Simulation summary

We ran r2SCAN+D3(BJ) on α-SnO (+2.4% uniaxial strain parallel to [110]) and found that its mean transverse normal strain is -0.434 %.

We ran HSE06 on PbHg<sub>3</sub>Te<sub>4</sub> [Pm, monoclinic] (remark: doubtful: a label or description may not fit the structure that was computed) and found that its theoretical bandgap energy is 0.00 eV.